DFT results

According to HSE12, the (110) face of tetragonal HfTa5Mo4 intermetallic in P4/mmm (film thickness 9.1 Å) has a calculated energy gap of 0.00 eV.
At the HSE level, the (100) orthorhombic ordered Mg0.4Zn0.6S surface in Imm2 (film thickness 5.8 Å) shows a mean NN distance of 2.311 Å, an extent of the slab's atomic coordinates along the surface normal of 4.144 Å and a shortest interatomic contact of 2.256 Å.
At the DFT-LDA level, a neutral Cr-on-Hf antisite in HfTiCr4 in F-43m (24-atom cell, from the pure elements) (remark: doubtful: it includes the strain energy of another functional's geometry) shows a defect formation enthalpy ΔHf of 1.90 eV.
At the DFT-LDA level, the (010) monoclinic PbSnSSe surface in Cm (film thickness 4.2 Å) shows a VBM depth below vacuum of 5.25 eV.
At the HSE12s level, YPt6B2 in P6/mmm shows a DOS near EF (about ±0.4 eV) of 0.247 states/eV per atom.
At the r²SCAN level, the (11-20) surface of CdGaAsS in R3m (4.0 Å film) shows a CBM depth below vacuum of 3.34 eV.
At the MACE-MPA-0 (machine-learned potential) level, rhombohedral Au3In3Sb (gold indium antimonide) in R-3 shows a K0 of 49 GPa.
At the r²SCAN level, the (100) face of tetragonal TiPt8 intermetallic in I4/mmm (film thickness 8.3 Å) shows a mean NN distance of 2.691 Å, an extent of the slab's atomic coordinates along the surface normal of 6.888 Å and a shortest interatomic contact of 2.660 Å.
According to HSE, Fe substituting for Ru (site 1 of 2) in Ru2RhCo5 in P3m1 (25% Fe) has a DOS near EF (about ±0.4 eV) of 0.395 states/eV per atom, a spin polarization near the Fermi level of -23.45 %, a total spin magnetic moment of the cell of 28.13 Bohr magnetons and a largest local magnetic moment (spin contribution) of 3.262 Bohr magnetons.
According to r²SCAN, orthorhombic SrYAgSSe2 in Cmcm has a mean atomic volume of 24.6 A^3/atom.
At the HSE level, a neutral vacancy on the copper sublattice (V_Cu) (site 2 of 2) in hexagonal Au2Cu intermetallic in P-62m (supercell size: 27 atoms) shows a DOS near EF (about ±0.4 eV) of 0.250 states/eV per atom.
At the HSE level, tetragonal Mg2AgAlS4 (magnesium silver aluminum sulfide) in I-42m shows a calculated energy gap of 3.52 eV.
According to GGA-PBEsol, a neutral vacancy on the palladium sublattice (V_Pd) (11-fold site) in tetragonal PtPd5As (platinum palladium arsenide) in P4/mmm (28-atom host supercell, chemical potentials taken from the elemental phases) has a defect formation enthalpy ΔHf of 1.22 eV.
According to PET-OMAD-S (machine-learned potential), orthorhombic ScPt2Ge (scandium platinum germanide) in Cmcm has a polycrystalline shear modulus in the Voigt-Reuss-Hill approximation of 67.26 GPa, a Hill-averaged Young's modulus of 177.9 GPa, a maximum phonon frequency at Γ (simulation cell) of 282.5 cm-1, a Hill-averaged Poisson ratio of 0.322, a speed of sound (longitudinal, polycrystalline) of 4.456 km s⁻¹ and a vt (polycrystal) of 2.282 km s⁻¹.
At the HSE level, Ge substituting for Sb in Y4SbAsSe2 in P2/m (1 in 4) shows a substitution energy E_sub of 0.01 eV.
According to r²SCAN, titanium-site tin (Sn_Ti) (site 1 of 3) in rhombohedral Hf4Ti3CN6 in R3m (16.7% Sn doping) has an average bond length at the dopant site (6 nearest neighbors) of 2.890 Å and a per-atom volume change ΔV/V0 of 6.268 %.